{"compound": "monoclinic hafnium dioxide", "system": "Mn-on-Hf substitution (MnHf), charge +1, spin 2, about C1 symmetry, nucleus: O with 1 Mn at 1.93 Å and 2 Hf at 2.14 to 2.24 Å, 1.93 Å from the atom with the most spin", "method": "HSE", "remark": "the ground state is unsure", "principal component of A(¹⁷O) with the smallest absolute value [MHz]": -2.37, "¹⁷O principal hyperfine coupling constant (middle by magnitude) [MHz]": -7.91, "¹⁷O HFC principal value Aii (greatest in magnitude) [MHz]": 8.09, "core contribution to the ¹⁷O Fermi contact term [MHz]": 1.39}